Computed values

formula & space group & case & theory & remark & result \\
\hline
MgSnN2 (magnesium tin nitride) & I-42d & hole-type charge carriers & r2SCAN+SOC & - & thermoelectric power at 900 K and a carrier density of 1e+18 cm⁻³ 824 μV/K; thermoelectric power at 900 K and a carrier density of 1e+19 cm⁻³ 627 μV/K; thermoelectric power at 900 K and a carrier density of 1e+20 cm⁻³ 429 μV/K; thermoelectric power at 900 K and a carrier density of 1e+21 cm⁻³ 235 μV/K \\
Mn3Pd20P6 (manganese palladium phosphide) & Fm-3m & - & r2SCAN & - & slope of ω(P) for the highest-energy phonon 4.5 cm-1/GPa; γ_i of the highest-frequency mode 1.91; minimum Grüneisen coefficient of vibrational modes with wavenumbers of at least 50 cm-1 1.6; bulk modulus B 168 GPa \\
Ba2Te3 & P-1 & holes & r2SCAN+SOC & The undoped crystal's own electrons and holes change the coefficient by 10 μV/K or more up to 10¹⁸ per cm³ at 900 K, and the second set's often at heavier doping and lower temperature too. Those values hang on the gap, and on giving electrons and holes the same relaxation time. r2SCAN usually makes a gap too narrow. HSE06 gives these bands a gap of 1.41 eV & maximum PF/τ at room temperature 15 ×10¹⁰ W/(m K² s); maximum PF/τ at 600 K 34 ×10¹⁰ W/(m K² s); maximum PF/τ at 900 K 49 ×10¹⁰ W/(m K² s) \\
NaSCN & Pnma & - & r2SCAN & - & static dielectric constant 4.7 \\
SrHfGeO5 & C2/c & hole-type charge carriers & HSE06+SOC & - & thermoelectric power at 900 K and a carrier density of 1e+18 cm⁻³ 780 μV/K; thermoelectric power at 900 K and a carrier density of 1e+19 cm⁻³ 581 μV/K; thermoelectric power at 900 K and a carrier density of 1e+20 cm⁻³ 383 μV/K; thermoelectric power at 900 K and a carrier density of 1e+21 cm⁻³ 186 μV/K \\
Na5Y4Si4O16F & I-4 & holes & HSE06+SOC & The holes are so heavy that they may hop rather than move in bands, which the calculation assumes & maximum PF/τ at room temperature 9.2 ×10¹⁰ W/(m K² s); maximum PF/τ at 600 K 12 ×10¹⁰ W/(m K² s); maximum PF/τ at 900 K 13 ×10¹⁰ W/(m K² s) \\
AgInSnTe4 & I-4 & - & r2SCAN & signs depend on the cell's orientation & d14 coefficient for second-harmonic generation 204 pm/V; d31 coefficient for second-harmonic generation -104 pm/V \\
Sr2ScGaS5 (strontium scandium gallium sulfide) & Cmc21 & T = 600 K & r2SCAN & - & size of cubic forces relative to harmonic forces in per cent for classical thermal motion 28; four-phonon percentage of the total scattering rate of heat-carrying phonons 15; percentage contribution of tunneling to thermal conductivity 19 \\